Simulation summary

La2AsF2 [P-3m1]; r2SCAN; net spin moment: 0.00 μB per atom
tetragonal CeThO4 [#123]; PBEsol; net spin moment: 0.00 μB per atom
CrNb5O6 [P4/mmm]; r2SCAN; net spin moment: 0.00 μB per atom
orthorhombic KNaCaTaAs3 [#62]; r2SCAN; net spin moment: 0.00 μB per atom
tetragonal Zr5Ag2Sb [#140]; r2SCAN+rVV10; net spin moment: 0.00 μB per atom
D019 Fe3Ge [#194]; r2SCAN; net spin moment: 1.91 μB per atom; vs expt.: saturation moment per atom 1.65 μB (ε (hexagonal))
triclinic Cu2Mo4O13 [#2]; r2SCAN; net spin moment: 0.00 μB per atom
tetragonal Sc2W7 [#139]; r2SCAN; net spin moment: 0.00 μB per atom